- rubidium tetrafluoroaluminate [P4/mbm]: DFT (r2SCAN) energy separation between the two highest valence bands 0.00 eV
- Sn$_3$Se$_2$I$_2$ [C2/m]: r²SCAN+rVV10 energy separation between the two highest valence bands 0.91 eV
- HfNa$_2$Te$_3$ [C2/m]: r²SCAN+rVV10 energy separation between the two highest valence bands 0.01 eV
- C$_8$H$_{18}$N$_4$O$_6$ [P2$_1$/c]: r²SCAN+rVV10 energy separation between the two highest valence bands 0.00 eV